Rb3Y3SnS8 (R-3m, No. 166) | r2SCAN+rVV10 | electron effective mass in the ab plane: 0.28 m_e | electron mass parallel to the c-axis: 1.5 m_e
SrBSe3 (P21/c) | r2SCAN+rVV10 | m_e* along b: 0.29 m_e | m_e* at 7° from a: 2.3 m_e | effective electron mass at 7° to the ab-plane normal: 7.2 m_e
Ba4Zr3O10 (I4/mmm, No. 139) | DFT (r2SCAN) | electron effective mass in the ab plane: 0.38 m_e
C32H28F6N8O4Zn (P-1, No. 2) | r2SCAN+rVV10 | m_e* at 3° from a: 2.6 m_e | electron effective mass m* along a direction tilted 3° from the reciprocal axis b*: 20 m_e | effective electron mass at 4° to the ab-plane normal: 27 m_e
C28H30O2S2 (P-1) | r2SCAN+rVV10 | conduction-band effective mass 4° off the bc-plane normal: 0.82 m_e | electron effective mass at 3° from the b axis: 2.4 m_e
C17H15N2O3P (P-1, No. 2) | r2SCAN+rVV10 | m_e* at 19° from a: 5.5 m_e | effective mass m_n* for electrons 16° away from [10−1]: 11 m_e | electron effective mass m* along a direction tilted 7° from the reciprocal axis b*: 29 m_e
MgMoF6 (R-3, No. 148) | r2SCAN+U | electron mass parallel to the c-axis: 20 m_e
Nd3Si2O8Cl (C2/c, No. 15) | DFT (r2SCAN) | m_e* along b: 0.56 m_e | conduction-band effective mass 8° off the bc-plane normal: 1.5 m_e | effective mass m_n* for electrons 8° away from the c axis: 2.9 m_e